Sb4Al3PAs6 [R3m] was studied in DFT (r2SCAN), where its formation energy equals -0.10 eV/atom.
Within PET-OMAD-S (machine-learned potential), ordered Hf0.75Zr0.25Ge [Cm, monoclinic] is found to have a formation energy of -0.77 eV/atom.